Calculations on Tl<sub>3</sub>Ba<sub>7</sub>F<sub>23</sub> (space group P-3) with r2SCAN yield a V/N of 17.2 Å³/atom.